First-principles data

Within DFT (PBEsol), Co4GaGe3 in R3 is found to have a unit cell dimension a of 6.447 angstrom, a c of 8.011 angstrom, a ρ of 9.041 g/cm³, a mean NN distance of 2.358 angstrom, a minimum first-shell coordination distance d_min of Ga of 2.412 angstrom and a distance from Ga to its farthest first-shell neighbor of 2.822 angstrom.
Within DFT (PBE), bismuth antimonate (BiSbO4) in Cmmm is found to have a unit cell dimension a of 7.195 angstrom, a cell length b of 7.434 angstrom, a c of 3.310 angstrom, a ρ of 7.406 g/cm³, a mean NN distance of 2.073 angstrom and a minimum first-shell coordination distance d_min of Sb of 1.973 angstrom.
PtRu in P4/mmm ((001) biaxial strain, ε = -0.8%) was studied in DFT (r2SCAN), where its unit cell dimension a equals 2.693 angstrom, its c equals 3.941 angstrom, its ρ equals 17.21 g/cm³, its mean NN distance equals 2.693 angstrom, its minimum first-shell coordination distance d_min of Pt equals 2.693 angstrom and its distance from Pt to its farthest first-shell neighbor equals 2.740 angstrom.
ordered In0.5Ga0.5As in Cm ([010] axis strained uniaxially by +1.6%) was studied in DFT (PBEsol), where its unit cell dimension a equals 13.75 angstrom, its cell length b equals 4.215 angstrom, its c equals 11.68 angstrom, its ρ equals 5.436 g/cm³, its mean NN distance equals 2.499 angstrom and its minimum first-shell coordination distance d_min of As equals 2.437 angstrom.
Within DFT (PBEsol), In5CdLi6 in P3m1 ((0001) biaxial strain, ε = -2.4%) is found to have a unit cell dimension a of 4.622 angstrom, a c of 11.74 angstrom, a ρ of 5.567 g/cm³, a mean NN distance of 2.832 angstrom, a minimum first-shell coordination distance d_min of Cd of 2.818 angstrom and a distance from Cd to its farthest first-shell neighbor of 2.876 angstrom.
WSSe in P-6m2 was studied in PBE+D3(BJ), where its unit cell dimension a equals 3.213 angstrom, its c equals 24.92 angstrom, its ρ equals 8.789 g/cm³, its mean NN distance equals 2.462 angstrom, its minimum first-shell coordination distance d_min of W equals 2.413 angstrom and its distance from W to its farthest first-shell neighbor equals 2.529 angstrom.
In experiments on unstrained MoN (phase not stated), the density is 9180 kg/m³, or 9.18 g/cm³. delta2-molybdenum mononitride ((11-20) biaxial strain, ε = -2.25%) was studied in DFT (PBE), where its unit cell dimension a equals 2.827 angstrom, its c equals 5.557 angstrom, its ρ equals 9.312 g/cm³, its mean NN distance equals 2.151 angstrom, its minimum first-shell coordination distance d_min of Mo equals 2.151 angstrom and its distance from Mo to its farthest first-shell neighbor equals 2.159 angstrom.
ordered Ta0.5Nb0.5S4 in P422 was studied in DFT (r2SCAN), where its unit cell dimension a equals 5.533 angstrom, its c equals 6.160 angstrom, its ρ equals 4.671 g/cm³, its mean NN distance equals 2.246 angstrom, its minimum first-shell coordination distance d_min of Nb equals 2.569 angstrom and its distance from Nb to its farthest first-shell neighbor equals 2.569 angstrom.
Experiment gives Zr0.5Ti0.5O2 (orthorhombic, Pbcn) a density of 5.15 g/cm³ (theoretical density from unit cell). Within DFT (PBEsol), ordered Zr0.5Ti0.5O2 in P21/m is found to have a unit cell dimension a of 6.173 angstrom, a cell length b of 3.621 angstrom, a c of 6.687 angstrom, a ρ of 4.951 g/cm³, a mean NN distance of 1.903 angstrom and a conventional-cell β of 114.3 degrees.
Within PBE+U, Ca3MnNb2O9 in P-3m1 is found to have a unit cell dimension a of 5.690 angstrom and a c of 7.291 angstrom.
Experimentally, unstrained CaS (cubic, Fm-3m) has a = 5.69 Å. Experimentally, unstrained CaS (oldhamite, Fm-3m) has a density of 2.602 g/cm³ (at STP). rock salt calcium sulfide ((111) biaxial strain, ε = -1.2%) was studied in DFT (PBE), where its unit cell dimension a equals 5.680 angstrom, its ρ equals 2.615 g/cm³, its mean NN distance equals 2.840 angstrom, its minimum first-shell coordination distance d_min of S equals 2.840 angstrom, its distance from S to its farthest first-shell neighbor equals 2.840 angstrom and its out-of-plane strain normal to (111) equals 0.814 %.
Within DFT (PBEsol), GeSiO4 in C2221 (-1% uniaxial strain along [001]) is found to have a unit cell dimension a of 7.049 angstrom, a cell length b of 7.052 angstrom, a c of 6.927 angstrom, a ρ of 3.177 g/cm³, a mean NN distance of 1.660 angstrom and a minimum first-shell coordination distance d_min of Ge of 1.759 angstrom.